Simulation summary

interstitial hydrogen close to the interface of SiO2 with the (001) face of silicon (model 2), 3.9 Å from interface 1 in a-SiO2, bonded to 1 H for q = +1 and to 1 H for q = -1
functional: r2SCAN meta-GGA
remark: one site in one model; shallow levels aren't counted; its rebonding leaves an atom further out short of a bond; the defect moves or rebonds away from this site
stable charge with the Fermi level at the VBM of Si: 0.00 e
stable charge with the Fermi level at the CBM of Si: -1 e

P occupying a lattice site of Si with additional H near the interface between a film of Si4O5N2 and its Si(001) substrate, 3.5 Å deep in Si, measured from interface 1
functional: HISS
remark: one site in one model; shallow levels aren't counted; its depth differs with its charge
stable charge with the Fermi level at the VBM of Si: 2 e
stable charge with the Fermi level at the CBM of Si: 0.00 e